formula  system  method  remark  result
α-cristobalite SiO2(101) with 4.9 single silanols per nm²  N atom (in C6H16MoN3; bonded to 2 C and Mo) of the adsorbed product of the step O-Mo(NtBu)2(NMe2)* → O-Mo(NtBu)(NMe2)(NH)* + Me2C=CH2 (earlier: Mo(NtBu)2(NMe2)2 binds at O-H and loses NMe2 as HNMe2), coverage 0.61 per nm²  r²SCAN+rVV10  the product may have lower forms  d(N–C) 1.45 angstrom; d(N–Mo) 1.93 angstrom; vertical position with respect to the top non-H surface atom prior to adsorption 2.1 angstrom
amorphous HfO2 with 6.7 OH per nm²  N atom (bonded to 2 C, and to Hf of the surface) of intact adsorbed pyridine, coverage 0.84 per nm²  r²SCAN+rVV10  one small patch, and a learned potential made the glass  d(N–C) 1.34 angstrom; interatomic distance of the N-Hf bond (adsorbate to substrate) 2.52 angstrom; vertical position with respect to the top non-H surface atom prior to adsorption -1.4 angstrom
Ru(0001) (clean surface)  N atom (in C6H18HfN3; bonded to 2 C and Hf, and to Ru of the surface; one of 2 alike) of the adsorbed product of the step Hf(NMe2)4 → Hf(NMe2)3* + NMe2*, adsorbate coverage of 0.99 per nm²  r²SCAN+rVV10  the product may have lower forms  d(N–C) 1.46 angstrom; d(N–Hf) 2.13 angstrom; interatomic distance of the N-Ru bond (adsorbate to substrate) 2.26 angstrom; vertical position with respect to the top non-H surface atom prior to adsorption 2.4 angstrom
TiN(111) with a mixed O/OH termination (O:OH = 2:1) filling all sites of the next N layer  N atom (in C8H27MoN4; bonded to 2 C and Mo) of reacted Mo(NMe2)4 (turned into C8H27MoN4 (with H3 from the slab, on O)), adsorbate coverage of 1.08 per nm²  r²SCAN+rVV10  an idealized termination; other products may be lower  d(N–C) 1.45 angstrom; d(N–Mo) 1.96 angstrom; vertical position with respect to the top non-H surface atom prior to adsorption 4.2 angstrom